Computed values

When Pt3Ta2S8 (Pbam) is calculated with HSE06 hybrid DFT, the computed bandgap energy is 1.25 eV.
We ran GW (G0W0 from r2SCAN) on CaP3 (C2/m) (start: r²SCAN) and found that its computed bandgap energy is 0.86 eV.
We ran r2SCAN meta-GGA on ScY7O12 (C2/c) and found that its computed bandgap energy is 4.53 eV.
We ran r2SCAN+rVV10 on PbZr3C (Cmcm) and found that its computed bandgap energy is 0.00 eV.